Computed values

a-InGaZnO4 obtained at a quenching rate of 3 K ps⁻¹, O atom (bonded to 2 In and 2 Ga; 3.08 Å from the defect) at an O vacancy (charge 0; the missing O was bonded to 3 In; nearest metals In at 1.9 Å, In at 2.0 Å, In at 2.1 Å, Zn at 2.9 Å and Ga at 3.4 Å) | HSE06 on r2SCAN geometries (remark: such values missed their lab check; a learned potential made the glass) | ¹⁷O quadrupolar coupling constant C_Q -3.89 MHz